DFT results

Compound; Symmetry; Case; Theory; Remark; Result
O1 Ti3 Zn1; Cmcm; neutral Zn vacancy, 30-atom host supercell, chemical potentials taken from the elemental phases; AM05; doubtful: it includes the strain energy of another functional's geometry; E_f 2.38 eV
Al3 Cu1 Ru2; Cmmm; -; GGA-PBEsol; without LO-TO splitting; ω_max(Γ) 391 1/cm
RaAs3; C2/m; Rb substituting for Ra, 1 in 8; rMS-RPBEl; doubtful: it includes the strain energy of another functional's geometry; energy of substitution 1.42 eV
Mg2CuAl; -; (0001) film, about 13 Å thick (on the ordered crystal's own axes), with Zn for the outermost Mg; GGA-PBEsol; -; density of states N(E) averaged over approximately E_F ± 0.2 eV 0.309 states/eV per atom
S4 Ti1 Zr1; P2/m; ultrathin sheet, thickness 1 layer; DFT-LDA; -; VBM depth below vacuum 6.24 eV
La2Pd3Zn6; P-62m; (10-10) surface, 13.2 Å film; HSE; doubtful; density of states N(E) averaged over approximately E_F ± 0.2 eV 0.399 states/eV per atom
WMn4Ru; F-43m; Ti substituting for W, 1 in 4; r²SCAN; doubtful: the average over energy may be far from the value at the Fermi level itself, and can even change the other way; density of states N(E) averaged over approximately E_F ± 0.4 eV 1.046 states/eV per atom
9R-BaRuO3; R-3m; In substituting for Ru (site 1 of 2), 1 in 6; optPBE-vdW; -; density of states N(E) averaged over approximately E_F ± 0.4 eV 0.588 states/eV per atom
As1 Br1 Mg1 Te2; C2/m; -; r²SCAN; -; formation energy -0.68 eV per atom
Nb1 S5 Te1 W2; -; ultrathin sheet; TASK; doubtful; work function 5.17 eV
P2 Pd1 Si3; P1; In-on-Si substitution (site 6 of 6), 1 in every 18 substituted; PET-MAD-S 1.6 (machine-learned potential); -; energy of substitution 0.52 eV
3C-gallium phosphide; -; Co-on-Ga substitution, 1 in every 27 substituted; DFT-LDA; -; calculated energy gap between occupied and unoccupied states 0.000 eV
Al4 Co3 Ru5 Ta4; P-43m; -; DFT-LDA; doubtful: it includes the strain energy of another functional's geometry; formation energy referenced to the Fm-3m phases of TaCo2Al and TaRu2Al 55.08 meV/atom
La1 Ni1 S3 Sc1(010); P21/m; 9.3 Å thin film; LDA+U; doubtful: it includes the strain energy of another functional's geometry; surface energy σ 1.20 J/m^2
Ir2HgO6; P-31m; neutral O vacancy, 27-atom cell, from the pure elements; MACE-MPA-0 (machine-learned potential); -; E_f 2.51 eV
In5NP4; I-4; -; r²SCAN; -; "cell length a 9.027 Å; c 5.722 Å"
pyrite palladium pernitride(001); Pa-3; 12.1 Å thin film; r²SCAN; -; work function 4.13 eV
Al3 Ga4 P7; Imm2; Pb-on-Ga substitution (site 2 of 2), 1 in every 8 substituted; r2SCAN+SOC; -; energy of substitution 2.46 eV
La1 Te4 Tl5(110); C2/m; 8.9 Å thin film; GGA-PBEsol; -; CBM depth below vacuum 3.41 eV
P1 S1 Sc2; Pmmn; -; HSEsol; -; density of states N(E) averaged over approximately E_F ± 0.4 eV 0.292 states/eV per atom
Cl6 K1 Rb2 Rh1; P-3m1; -; r2SCAN+rVV10+SOC; -; calculated energy band gap 2.06 eV
Zn3NiO4; Cmmm; -; OFR2; not the ground state; average volume per atom 9.6 A^3/atom
Ag4 Al2 La1(100); I4/mmm; 7.0 Å thin film; MACE-MPA-0 (machine-learned potential); -; surface energy σ 0.87 J/m^2
Al3 As2 P1; I-4m2; -; GGA-PBEsol; -; average volume per atom 22.1 A^3/atom